germanium(II) selenide (R3̄m, no. 166), two-dimensional structure, thickness of 2 layers / DFT (LDA) / cleaving energy 0.2 J/m^2